| Crystal | Space group | Theory | Result |
|---|---|---|---|
| Gd3AuO6 | P-1, no. 2 | r²SCAN | largest spin moment within a sphere 6.86 μB |
| Cr3Ga4 | C2/m, no. 12 | r²SCAN | largest spin moment within a sphere 3.07 μB |
| V4Fe5Al | P4/mmm, no. 123 | r²SCAN | largest spin moment within a sphere 2.38 μB |
| Zn2FeSbO6 | P21/m, no. 11 | r2SCAN+U | largest spin moment within a sphere 4.02 μB; best other order less best altermagnet -7.2 meV per magnetic atom |